Calculated properties

PtSi2As2 [Cc] by r2SCAN+rVV10 => energy of formation -0.35 eV per atom
CsNiO<sub>2</sub> [C2/m], double counting: following, kelvin: 600 by PBEsol+DMFT at 600 K, paramagnetic => paramagnet's gap by DMFT 1.7 eV, paramagnet's largest lasting local moment along one axis by DMFT 1.1 μB, largest instantaneous local moment along one axis by DMFT 1.35 μB